DFT results

At the r²SCAN level, Σ3 [1-10] asymmetric tilt grain boundary with (11 11 -1)/(115) boundary planes in fcc Rh (remark: this method missed its lab check) shows a γGB of 0.951 J/m^2 and a volume expansion per unit grain boundary area of 0.18 Å.
At the LAK on r²SCAN geometries level, a Zn atom (bonded to 4 O; 2.97 Å from the defect) at an O vacancy (charge +2; the missing O was bonded to 4 Zn; nearest metals Zn at 2.2 Å, Zn at 2.6 Å, Zn at 3.0 Å, Ga at 3.1 Å and Zn at 3.2 Å) in amorphous Ga-Zn oxide (Ga:Zn = 1:2) (remark: such values missed their lab check; a learned potential made the glass) shows an electric quadrupole interaction constant C_Q(⁶⁷Zn) of 38.9 MHz.
At the ωB97X-D3(BJ) level, gaseous W(NH2)3 (name: triamidotungsten) shows a W–N interatomic distance (central atom to ligand) of 1.970 Å and a N–W–N angle of 120 degrees.
According to ωB97M(2)//PBE0-D3(BJ), the gas-phase reaction In(OMe)3 + HF → InF(OMe)2 + MeOH (remark: not checked against measurements) has an enthalpy change of the reaction at 298 K of -35.2 kJ/mol.
At the rev-vdW-DF2 level, BH2N(C(CH3)(NCH3))(CH3) adsorbed on Ru(0001) (remark: this method missed its lab check) shows a ΔE_ads (negative for stable adsorption) of -3.47 eV and a formation energy w.r.t. BH3(g) + NH3(g) + CH4(g) + H2(g) of -0.38 eV.
At the RPBE//rev-vdW-DF2 level, the reaction IrO(CH2CHCHCH2)* → IrO* + CH2CHCHCH2* on Ir(211) (remark: the barrier may be far too high, as the path may not begin at the reactant's lowest pose) shows an activation energy from the adsorbed reactant of 0.49 eV.
At the r²SCAN+rVV10 level, the etch step (*O)3SiF + HF(g) → (*O)2SiF2 + *OH (HF breaking the Si-O back bond) on amorphous SiO2 with 1.4 free OH per nm² (at the Si that starts bonded to F at 1.58, O at 1.63, O at 1.63 and O at 1.65 Å, whose 1.65 Å bond breaks, 1.45 nm² cell) (remark: one patch of a glass that a learned potential made; one site of one small amorphous model; other bonds change too; the surface is metastable, as it has a lower form) shows a Si-F distance at the transition state (a bond that the reaction forms) of 2.00 Å, a O-H distance at the transition state (a bond that the reaction forms) of 1.19 Å, a fluorine–hydrogen separation in the transition state for the bond that breaks of 1.15 Å, a silicon–oxygen separation in the transition state for the bond that breaks of 1.87 Å and a lower limit of the transition-state imaginary vibrational frequency of 500 1/cm.
According to r²SCAN, an O atom (bonded to 1 Ga and 3 Zn; 3.10 Å from the defect) at an O vacancy (charge 0; the missing O was bonded to 2 In, 1 Ga and 1 Zn; nearest metals Ga at 1.4 Å, In at 2.0 Å, Zn at 2.5 Å, In at 2.7 Å and Zn at 3.2 Å) in InGaZnO4 in the amorphous phase (remark: such values missed their lab check; a learned potential made the glass) has a NQCC C_Q for ¹⁷O of -4.04 MHz and an EFG asymmetry parameter η of 0.18.
According to HSE06, vanadium at the Sn position in cassiterite (SnO2) (using elemental reference phases for the atomic chemical potentials) (remark: a hybrid suits this metal reservoir poorly; not checked against measurements) has a formation energy (EF = Eg/2) of -2.30 eV, a defect charge state q (EF at midgap) of 0.00 e, a defect formation energy of the +1 charge state for EF at the valence band edge of -3.37 eV, a defect formation energy of the 0 charge state for EF at the valence band edge of -2.30 eV and a defect formation energy of the -1 charge state for EF at the valence band edge of 0.42 eV.
At the r²SCAN level, an N vacancy near the interface of Si3N4 on the polar faces of Al0.25Ga0.75N (3.4 Å into the amorphous Si3N4 from interface 1, the metal face, (0001), of Al0.25Ga0.75N against Si3N4, at a site bonded to 3 Si, Fermi level at the VBM of Al0.25Ga0.75N, against N2 molecules) (remark: one site in one model; not checked against measurements) shows a formation energy of the +1 charge state of 3.24 eV.
According to PBE0-D3(BJ)//ωB97X-D3(BJ), the gas-phase dissociation TiCpMe3 → TiCpMe2 + CH3 (remark: not checked against measurements) has a bond strength (BDE, 0 K) of 2.29 eV.
At the r²SCAN+rVV10 level, a free-standing (100) slab of antipolar orthorhombic (Pbca) Hf0.5Zr0.5O2 with 6 cation layers (indexed on a 10.0 × 5.2 × 5.1 Å cell, Hf and Zr in alternate planes, in-plane lattice relaxed, with areas as cut, bare) (remark: not checked against measurements) shows a layer-averaged cation Bader charge (cation layer 1 from the surface, mean of top and bottom) of 2.58 e, a layer-averaged cation Bader charge (cation layer 2 from the surface, mean of top and bottom) of 2.66 e and a layer-averaged cation Bader charge (cation layer 3 from the surface, mean of top and bottom) of 2.67 e.